Calculated properties

Crystal  Case  Theory  Remark  Oxygen-17 quadrupolar coupling C_Q [MHz]
a-InGaZnO4 (cooling rate 3 K/ps)  O atom (bonded to 2 In and 1 Zn; 3.56 Å from the defect) at an O vacancy holding one H (charge -1; as H on metal; the missing O was bonded to 1 In, 1 Ga and 2 Zn; nearest metals Ga at 1.2 Å, Ga at 1.7 Å, Ga at 2.8 Å, Zn at 3.0 Å and In at 3.3 Å)  HSE06 on r2SCAN geometries  such values missed their lab check; a learned potential made the glass; it may ionize in a larger cell; metals trap two of the electrons, and in HSE06 such forms are almost never as stable as charge +1  4.77